- Si2Cl6 precursor or reactant on an unpassivated β-Ga2O3(010) surface, undissociated, 0.73 molecules/nm²: rev-vdW-DF2//r2SCAN+rVV10 (remark: not checked against measurements; partly dissociated, with a bond stretched by over 18%; the surface is metastable, as it has a lower form; at best metastable, as a reacted form is lower in r2SCAN+rVV10) E_ads (negative for stable adsorption) -2.56 eV